C10H10Cl2N2O4 in P21/c, #14 by r2SCAN+rVV10 -> effective mass of holes at 2° to the a-axis 4.6 m_e, b-axis hole effective mass 5.4 m_e, hole effective mass mh* at 2° from the (001) normal 44 m_e
CaCrP2O7 in P-1, #2 by r2SCAN+U -> hole mass mh at 5° off the b-axis 18 m_e, effective mass of holes at 11° to the bc-plane normal 34 m_e
Y2ZnMnO6 in P21/c, #14 by r2SCAN+U -> b-axis hole effective mass 5.1 m_e, effective mass of holes at 20° to the bc-plane normal 5.5 m_e, mh* along [10−1] 7.8 m_e
Gd3CmZr4O14 in R-3m, #166 by DFT-r2SCAN -> m* of holes parallel to the (001) plane 5.8 m_e